Calculated properties

r2SCAN meta-GGA predicts that an O atom (bonded to 2 In and 2 Zn; 3.88 Å from the defect) at an O vacancy (charge 0; the missing O was bonded to 1 In and 3 Zn; nearest metals Zn at 1.7 Å, Zn at 1.9 Å, In at 2.2 Å, Zn at 2.4 Å and Zn at 3.1 Å) in amorphous In-Zn-O with In:Zn = 1:3 (remark: such values missed their lab check; a learned potential made the glass; it may ionize in a larger cell) has a ¹⁷O NMR quadrupolar coupling parameter C_Q of 3.47 MHz and an electric field gradient asymmetry parameter of 0.47. r2SCAN meta-GGA predicts that an O atom (bonded to 1 In and 2 Ga; 3.02 Å from the defect) at interstitial H (charge +1; as a hydroxyl; nearest metals Zn at 2.6 Å, Ga at 2.7 Å, In at 2.7 Å, Zn at 2.7 Å and Zn at 2.8 Å) in amorphous phase of InGaZnO₄ (270 K/ps quench) (remark: such values missed their lab check; a learned potential made the glass) has a ¹⁷O NMR quadrupolar coupling parameter C_Q of 4.37 MHz and an electric field gradient asymmetry parameter of 0.10. HSE06 on r2SCAN geometries gives an O atom (bonded to 1 In, 2 Ga and 1 Zn; 3.87 Å from the defect) at an O vacancy (charge +2; the missing O was bonded to 1 In, 1 Ga and 1 Zn; nearest metals Zn at 2.1 Å, Ga at 2.7 Å, In at 2.9 Å, Zn at 3.4 Å and Ga at 3.5 Å) in amorphous In-Ga-Zn oxide (In:Ga:Zn = 1:2:1) (remark: such values missed their lab check; a learned potential made the glass; includes a lasting rearrangement of the glass) a ¹⁷O NMR quadrupolar coupling parameter C_Q of 4.78 MHz. HSE06 on r2SCAN geometries predicts that an O atom (bonded to 1 In, 1 Ga and 1 Zn; 3.61 Å from the defect) at interstitial H (charge +1; as a hydroxyl; nearest metals In at 2.5 Å, In at 2.7 Å, Ga at 3.0 Å, In at 3.2 Å and In at 3.3 Å) in amorphous In-Ga-Zn oxide (In:Ga:Zn = 1:4:1) (remark: such values missed their lab check; a learned potential made the glass) has a ¹⁷O NMR quadrupolar coupling parameter C_Q of 4.68 MHz.